Calculated properties

Crystal & Space group & Case & Theory & Remark & Result & expt. \\
\hline
cubic K$_{2}$LiAlH$_{6}$ & - & (001) in-plane biaxial strain of +1.6% & GGA-PBEsol & - & static permittivity 9.5 & - \\
TaHfWMo & #216 & - & PET-OMat-S (machine-learned potential) & - & lowest optical phonon at the zone centre (negative if imaginary) 133.9 cm⁻¹ & - \\
ordered CdS$_{0.2}$Se$_{0.6}$Te$_{0.2}$ & #160 & pressure: 8 GPa & Stillinger-Weber (force field) & - & lowest optical phonon at the zone centre (negative if imaginary) 39.40 cm⁻¹ & - \\
L12 Pt3Sn & Pm-3m & - & PBEsol+SOC & - & calculated band gap 0.00 eV & - \\
CuGaSeS & Cc & - & r2SCAN+D3(BJ)-ATM & - & hole mass (harmonic mean over directions) 0.341 m_e; energy of mixing from CuGaSe2 and CuGaS2 in the I-42d structure 4.603 meV/atom & - \\
ordered Pd$_{4}$Sn$_{0.5}$Ge$_{0.5}$ & #12 & - & PBEsol+SOC & - & density of states within about 0.2 eV of the Fermi level 0.471 states/eV per atom & - \\
Cd2AgInS4 & Cm & - & HSE & - & calculated band gap 1.26 eV & - \\
Ti2HfNbRu4 & P4/mmm & - & HSEsol+SOC & - & volume 14.9 Å³ per atom & - \\
ordered Mg$_{3}$In$_{0.5}$Al$_{0.5}$ & #38 & - & PET-OMAD-S (machine-learned potential) & - & energy of formation -0.02 eV per atom & - \\
Cs3TlF4 & R3m & -1% biaxial strain in the (0001) plane & optB88-vdW & - & energy relative to the unstrained cell 0.578 meV/atom; mean in-plane stress, positive in tension -0.366 GPa & - \\
DyTi$_{2}$Co$_{2}$ & #139 & - & GGA-PBEsol & - & energy of formation -0.28 eV per atom & - \\
K$_{2}$MgGeSe$_{3}$S & #8 & - & r2SCAN+rVV10 & - & volume 25.7 Å³ per atom & - \\
V$_{2}$NP & #194 & - & r²SCAN & - & resistivity at 300 K 56.8 μΩ cm & - \\
ordered AlAs$_{0.25}$Sb$_{0.75}$ & #38 & pressure: 2 GPa & r²SCAN & - & calculated band gap 0.89 eV & - \\
ordered ZrS$_{1.75}$Te$_{0.25}$ & #160 & - & r²SCAN & - & lowest optical phonon at the zone centre (negative if imaginary) 57.16 cm⁻¹ & - \\
AgAlTe$_{2}$ & #122 & (110) in-plane biaxial strain of -1.6% & GGA-PBEsol & doubtful & mean electronic relative permittivity 9.106; long-wavelength refractive index (mean over directions) 3.018 & - \\
Ni2CuIn & P4/mmm & - & r²SCAN & without LO-TO splitting & top optical phonon 249 cm⁻¹ & - \\
AgAlO$_{2}$ & #122 & - & HISS & - & calculated band gap 3.21 eV & AgAlO2 (β, cristobalite type): band gap = 2.95 eV \\
Zr$_{2}$AlSi$_{2}$ & #71 & - & GGA-PBEsol & - & density of states within about 0.2 eV of the Fermi level 0.436 states/eV per atom; shear modulus (Hill average) 84.96 GPa; Young's modulus (Hill average) 212.2 GPa; Drude plasma energy (mean over directions) 4.182 eV; resistivity times mean free path, ρλ (mean over directions) 15.84 10⁻¹⁶ Ω m²; Poisson's ratio (Hill average) 0.249 & - \\
ilmenite-type TiNiO$_{3}$ & - & - & MACE-MPA-0 (machine-learned potential) & not the ground state & lowest optical phonon at the zone centre (negative if imaginary) 172.1 cm⁻¹ & - \\
Cs$_{5}$AuO$_{2}$Se & #123 & - & SevenNet-l3i5 (machine-learned potential) & - & shear modulus (Hill average) 5.88 GPa; Young's modulus (Hill average) 16.03 GPa; elastic constant C11 31.61 GPa; elastic constant C12 8.55 GPa; elastic constant C13 13.70 GPa; elastic constant C33 46.26 GPa & - \\
BeAg2SnTe3Se & P1, triclinic & - & GGA-PBEsol & without LO-TO splitting & top optical phonon 468 cm⁻¹ & - \\
La$_{2}$Zr$_{2}$O$_{5}$Te$_{2}$ & #139 & pressure: 12 GPa & GGA-PBEsol & - & calculated smallest direct gap 0.352 eV & - \\
ScBN$_{2}$ & #10 & - & PET-OMat-S (machine-learned potential) & - & volume 10.5 Å³ per atom & - \\